Simulation summary

PBEsol (partly with r2SCAN force constants) + T-matrix and Boltzmann transport run on 4H-SiC (space group P63mc), Li at an interstitial site, polytype 4H, defect charge +1, defect conc. 1E20/cm3, excl. free-carrier scattering, directional avg. (remark: the same calculation in r2SCAN missed its lab check on dopants that give free carriers; the defect's scattering is probably a little low) finished: reduction of the lattice thermal conductivity at 300 K = 19 %, added thermal resistivity at 300 K = 0.55 m K/kW
PBEsol (partly with r2SCAN force constants) + T-matrix and Boltzmann transport run on C (space group Fd-3m), substitutional La, 1E20 defects/cc, defect charge -1, free-carrier scattering off (remark: the same calculation in r2SCAN missed its lab check on dopants that give free carriers; from a small supercell, whose images affect the defect strongly) finished: reduction of the lattice thermal conductivity at 300 K = 84 %, added thermal resistivity at 300 K = 2.2 m K/kW
r2SCAN + T-matrix and Boltzmann transport run on alpha-Al2O3, Cu at an interstitial site, direction-averaged, q = +1, n_def = 1e20 cm⁻³, carrier-phonon scattering not included (remark: this method missed its lab check on dopants that give free carriers; the defect's scattering is probably a little low; rough, as an atom is too loosely held to be harmonic) finished: reduction of the lattice thermal conductivity at 300 K = 24 %, added thermal resistivity at 300 K = 8.1 m K/kW
r2SCAN + T-matrix and Boltzmann transport run on wurtzite AlN (space group P63mc), Pt on Al's site, neutral, 3 unpaired electrons, 1e20 defects/cm³, averaged over directions (remark: this method missed its lab check; leaves out scattering by the defect's spin or reorientation) finished: reduction of the lattice thermal conductivity at 300 K = 65 %, added thermal resistivity at 300 K = 5.3 m K/kW
HSE06 (partly with r2SCAN force constants) + T-matrix and Boltzmann transport run on cubic InP (space group F-43m), substitutional Bi impurity at the P site, neutral defects at 1e20 cm⁻³ (remark: the same calculation in r2SCAN missed its lab check) finished: reduction of the lattice thermal conductivity at 300 K = 66 %, added thermal resistivity at 300 K = 28 m K/kW
HSE06 (partly with r2SCAN force constants) + T-matrix and Boltzmann transport run on diamond cubic Si (space group Fd-3m), N at an interstitial site, 1E20 defects/cc, defect charge +1, free-carrier scattering off (remark: the same calculation in r2SCAN missed its lab check on dopants that give free carriers; from a small supercell, whose images affect the defect strongly) finished: reduction of the lattice thermal conductivity at 300 K = 55 %, added thermal resistivity at 300 K = 7.0 m K/kW
r2SCAN + T-matrix and Boltzmann transport run on zinc-blende GaAs (space group F-43m), Zn on Ga's site, charge -1, no free-carrier scattering, 1e20 defects/cm³ (remark: this method missed its lab check on dopants that give free carriers; the defect's scattering is probably a little low; the change in the bonds probably reaches beyond the atoms calculated) finished: reduction of the lattice thermal conductivity at 300 K = 9.3 %, added thermal resistivity at 300 K = 2.4 m K/kW